First-principles data

Sb_Ir substitutional defect in amorphous Ir45Ta55, mean over sites
functional: RPBE on r²SCAN geometries
remark: the same calculation in r2SCAN missed its lab check; a learned potential made the glass; only 2 sites gave a value; sites were chosen for an easy hop of the host's atom
activation energy of the vacancy hop relative to Ir's own (barrier difference less binding): -0.95 eV